First-principles data

Crystal, Space group, Functional, Volume [Å³ per atom]
Au2WSiTe5, P-1, r2SCAN+rVV10, 27.8